Computed values

When TlCuO [C2/c] (temperature: 300) is calculated with r²SCAN+U, the largest principal value of the r2SCAN+U BTE lattice thermal conductivity tensor at room temperature is 0.62 W m-1 K-1, the orientation-averaged κph at room temperature with all elements monoisotopic (Boltzmann transport, r2SCAN with a Hubbard U correction) is 0.52 W m-1 K-1, the relative weight of four-phonon processes in the scattering of heat-conducting phonons at room temperature (r2SCAN+U Boltzmann transport) is 24.0 %, the r2SCAN+U BTE phonon MFP at 50% thermal conductivity accumulation at room temperature is 6.0 nm, the κph,a (300 K, r2SCAN+U BTE) is 0.45 W m-1 K-1 and the κ_lat,b (300 K, BTE, r²SCAN+U) is 0.62 W m-1 K-1.
When TiV2Cl6 [P-31m] (temperature: 300, grain: 20) is calculated with r²SCAN+U+rVV10 (remark: without scattering by spins), the largest principal value of the r2SCAN+U BTE lattice thermal conductivity tensor at room temperature is 12.53 W m-1 K-1, the orientation-averaged κph at room temperature with all elements monoisotopic (Boltzmann transport, r2SCAN with a Hubbard U correction) is 8.97 W m-1 K-1, the κph,a (300 K, r2SCAN+U BTE) is 12.53 W m-1 K-1, the κ_lat,b (300 K, BTE, r²SCAN+U) is 12.53 W m-1 K-1 and the phonon thermal conductivity in the c direction at room temperature from the BTE with r2SCAN+U force constants is 1.34 W m-1 K-1.
When CuPd4O5 [Cccm] (temperature: 300) is calculated with r²SCAN+U (remark: without scattering by electrons or spins; metallic, and in good metals electrons carry most of the heat; the lattice part leaves out scattering by electrons, so may be too high), the largest principal value of the r2SCAN+U BTE lattice thermal conductivity tensor at room temperature is 60.48 W m-1 K-1, the orientation-averaged κph at room temperature with all elements monoisotopic (Boltzmann transport, r2SCAN with a Hubbard U correction) is 59.31 W m-1 K-1, the κph,a (300 K, r2SCAN+U BTE) is 60.48 W m-1 K-1, the κ_lat,b (300 K, BTE, r²SCAN+U) is 42.99 W m-1 K-1 and the phonon thermal conductivity in the c direction at room temperature from the BTE with r2SCAN+U force constants is 59.44 W m-1 K-1.
We ran r²SCAN+U on Ti3GeO8 [P-4m2] (temperature: 300) and found that its largest principal value of the r2SCAN+U BTE lattice thermal conductivity tensor at room temperature is 13.80 W m-1 K-1, its orientation-averaged κph at room temperature with all elements monoisotopic (Boltzmann transport, r2SCAN with a Hubbard U correction) is 11.39 W m-1 K-1, its relative weight of four-phonon processes in the scattering of heat-conducting phonons at room temperature (r2SCAN+U Boltzmann transport) is 8.9 %, its r2SCAN+U BTE phonon MFP at 50% thermal conductivity accumulation at room temperature is 24.1 nm, its κph,a (300 K, r2SCAN+U BTE) is 13.80 W m-1 K-1 and its κ_lat,b (300 K, BTE, r²SCAN+U) is 13.80 W m-1 K-1.